Simulation summary

Within ωB97M-V//ωB97X-D3(BJ), the fragmentation of gaseous OsI3⁺ to OsI2⁺ and a neutral I atom (remark: not checked against measurements) is found to have a ΔE of dissociation at 0 K of 2.49 eV. the gas-phase dissociation Mo(OMe)3⁺ → Mo(OMe)2 + OCH3⁺ (rearranged) was studied in ωB97M-V//ωB97X-D3(BJ) (remark: not checked against measurements; a ground state's spin is unsure), where its ΔE of dissociation at 0 K equals 4.58 eV.